compound & symmetry & system & functional & result \\
\hline
AuClI2Rb4 & No. 74 & - & PET-OMat-S (machine-learned potential) & S-wave velocity of the polycrystalline material 1.170 km s⁻¹; Debye temperature derived from elastic moduli 107.4 K \\
AlInPSb & No. 26 & - & PBEsol & S-wave velocity of the polycrystalline material 2.537 km s⁻¹; Debye temperature derived from elastic moduli 281.4 K; directionally averaged hole effective mass (harmonic mean) 0.260 mₑ \\
Co9FeNi2 & No. 156 & - & PBEsol & S-wave velocity of the polycrystalline material 3.395 km s⁻¹; Debye temperature derived from elastic moduli 516.4 K \\
Zr3CrIn2C2 & P3m1 & - & r2SCAN & S-wave velocity of the polycrystalline material 3.519 km s⁻¹; Debye temperature derived from elastic moduli 448.8 K \\
Al3AsGaP3 & No. 160 & - & r2SCAN & S-wave velocity of the polycrystalline material 4.030 km s⁻¹; Debye temperature derived from elastic moduli 482.6 K \\
AlCoRu & No. 156 & - & PBEsol & S-wave velocity of the polycrystalline material 3.537 km s⁻¹; Debye temperature derived from elastic moduli 500.0 K \\
CoLaPSi & No. 129 & on the lattice of LaIrSiP & PBEsol & S-wave velocity of the polycrystalline material 2.842 km s⁻¹; Debye temperature derived from elastic moduli 349.0 K \\
HfTiZr4In4 & P4/m & - & PBEsol & S-wave velocity of the polycrystalline material 2.711 km s⁻¹; Debye temperature derived from elastic moduli 321.3 K \\